Simulation summary

We ran vdW-DF3-opt1 on SnGe2Si3N8 (R-3m) and found that its calculated smallest valence-to-conduction band gap at the same k-point is 1.991 eV.